Computed values

Q: What does DFT (PBE) give for a neutral V_Se center in InCuSe₂ (P4̄m2) (32-atom cell, μi = μi(pure element))?
A: The energy of formation is 1.91 eV.